At the DFT (r2SCAN) level, Ba2Mg3ZnGe4 (P-4m2) shows an imaginary part of the interband dielectric function at 3 eV of 21 and an imaginary part of the interband dielectric function at 5 eV of 6.3.
At the r2SCAN+rVV10 level, MgBr2·9H2O (C2/c) shows a B/G of 2.44, a v_l of 3.77 km/s, a shear wave velocity of 1.94 km/s, a Debye sound velocity v_D of 2.17 km/s, a Debye temperature θ_D of 303 K and a κ_ph,min of 0.94 W/mK.